compound & space group & case & theory & remark & surface energy [J/m²] & measured \\
\hline
NaMoSO & R3m, no. 160 & (11-20) surface plane, thickness t = 4.6 Å & DFT-PBEsol & doubtful: the cells may differ in a second way, such as a distortion that only some of them made, so their differences needn't come from the stated change & 0.53 & - \\
Al5PAs4 & I-4m2, no. 119 & (100) surface plane, thickness t = 8.0 Å & DFT-PBEsol & - & 0.83 & - \\
In2GaAs3 & I-4m2 & (100) surface, 6.2 Å film & PET-MAD-S 1.6 (machine-learned potential) & - & 0.65 & - \\
MgPb4SnS6 & P2/m, no. 10 & (110) surface plane, thickness t = 10.8 Å & DFT-PBE & - & 0.32 & - \\
WMoSi4 & Cmmm & (010) surface, 15.6 Å film & DFT-PBE & doubtful: it includes the strain energy of another functional's geometry & 2.45 & - \\
GaAlO3 & R-3, no. 148 & (0001) surface plane, thickness t = 17.9 Å & PBE+D4 & doubtful: it includes the strain energy of another functional's geometry & 1.38 & - \\
cinnabar HgTe & P3121 & (10-10) surface, 13.7 Å film & PBEsol+D3(BJ) & doubtful: it includes the strain energy of another functional's geometry & 0.57 & - \\
WMo & Cmmm & (010) surface, 6.7 Å film & PW91 & doubtful: it includes the strain energy of another functional's geometry & 3.01 & - \\
half-Heusler NiMnSb & F-43m, no. 216 & (110) surface plane, thickness t = 4.2 Å & DFT-PBEsol & doubtful: it includes the strain energy of another functional's geometry & 1.57 & - \\
face-centered cubic zirconium & - & (111) surface plane, thickness t = 5.1 Å & DFT-PBE & - & 1.48 & Zr (α (hcp), P63/mmc): mean surface energy 1.9 J/m² \\
Pt2GeSi & Pmma & (100) surface, 4.9 Å film & SevenNet-l3i5 (machine-learned potential) & - & 0.66 & - \\
K2NiF4-type Sr2VO4 & - & (001) surface plane, thickness t = 19.2 Å & DFT-PBEsol & doubtful: it includes the strain energy of another functional's geometry & 0.69 & - \\